Compound, System, Theory, Result
iPrOH adsorbed on bare α-Al2O3(0001), "undissociated, 0.73 molecules/nm²", r2SCAN+rVV10, shortest O(adsorbate)-Al(surface) bond length 1.89 Å; largest change in C-O bond length on adsorption 0.049 Å; largest C-C bond length change upon adsorption -0.011 Å
Al(hfac)(CH3)2 adsorbed on Al-terminated θ-CuAl2(001), hfac: hexafluoroacetylacetonate, rev-vdW-DF2, shortest adsorbate-to-substrate O–Al bond distance 1.93 Å; shortest adsorbate-to-substrate C–Al bond distance 2.21 Å; largest Al-C bond length inside the adsorbate 1.97 Å; largest Al-O bond length inside the adsorbate 1.94 Å; largest O-C bond length inside the adsorbate 1.46 Å; d_max(C-C) within the adsorbate 1.52 Å
EtCOOH adsorbed on bare NiAl(110), "undissociated, 1.08 molecules/nm²", r2SCAN+rVV10, shortest O(adsorbate)-Al(surface) bond length 1.92 Å; largest change in C-O bond length on adsorption -0.054 Å; largest change in O-H bond length on adsorption 0.041 Å